Calculations on double perovskite LiSr2ReO6 in Fm-3m, no. 225 with DFT (PBEsol) yield an average volume per atom of 11.9 Å^3/atom.

Calculations on GaAlAsSb in R3m with LAK yield a calculated energy gap of 1.02 eV.

With MACE-MPA-0 (machine-learned potential), we obtain for MnVO3 in R3c, no. 161 (remark: doubtful: it relaxed to a cell whose proportions differ from the given one's by over 8%; without LO-TO splitting) a highest-frequency Γ mode without LO–TO splitting of 632 cm-1.

Calculations on LaYSc2O6 in P3m1 with DFT (PBE) yield an electron effective mass of 1.08 m_0.